Q: What does r2SCAN+rVV10 give for an antiperovskite Sc₃AlC(110) slab?
A: The work function is 2.5 eV.

Q: What does r2SCAN+rVV10 give for a Sr₂Rh₂Ga(11-1) slab (C2/c)?
A: The work function is 2.6 eV.

Q: What does r2SCAN meta-GGA give for a Nb₆OsPd(111) slab (Pm-3)?
A: The work function is 3.6 eV.

Task: estimate the r2SCAN+rVV10 result for a NiTiTe₂(010) slab (Cmce) (no spin).
Answer: work function 4.8 eV

Task: estimate the r2SCAN meta-GGA result for a Co₂Pd₃(01-15) slab (R-3m).
Answer: work function 4.9 eV

Task: estimate the r2SCAN+rVV10 result for a HfNb₂C₃(10-12) slab (P-3m1).
Answer: work function 3.6 eV

Q: What does r2SCAN+rVV10 give for a Sc₃InN₂(10-12) slab (P6₃/mmc)?
A: The work function is 3.2 eV.

Q: What does r2SCAN meta-GGA give for a BaPtAuSn₂(112) slab (P4/nmm)?
A: The work function is 3.7 eV.